DFT results

1. orthorhombic Cu3PSe2S2 in Pmn2_1, Cu-site Ru (Ru_Cu): r²SCAN, against HSE06's band edges donor level below the CBM 0.90 eV, acceptor level above the VBM 1.29 eV, deepest defect transition level, from the nearer of the VBM and CBM 0.67 eV
2. alpha-InCuSe2, Li interstitial (Li_i): a hydrogen-like model (on r²SCAN's band mass) (remark: a hydrogen-like estimate) donor level below the CBM 0.00 eV, deepest defect transition level, from the nearer of the VBM and CBM 0.00 eV
3. cubic V2TiO7 in Pa-3, vanadium-site W (W_V): r²SCAN, against HSE06's band edges donor level below the CBM 0.10 eV, deepest defect transition level, from the nearer of the VBM and CBM 0.10 eV
4. orthorhombic B in Pnnm, Ni at a substitutional site (Ni_B): r²SCAN, against HSE06's band edges donor level below the CBM 1.04 eV, deepest defect transition level, from the nearer of the VBM and CBM 1.04 eV